r2SCAN gives Al$_{11}$La (I4$_1$/amd) a colour parameter L* of 93, an a* coordinate in CIELAB color space of 1, a b* coordinate in CIELAB colour space of 1 and a C* (CIELAB color) of 2. r2SCAN predicts that Ga$_2$Ni$_5$Ca (Immm) has a colour parameter L* of 83, an a* coordinate in CIELAB color space of 0.00, a b* coordinate in CIELAB colour space of 6 and a C* (CIELAB color) of 6.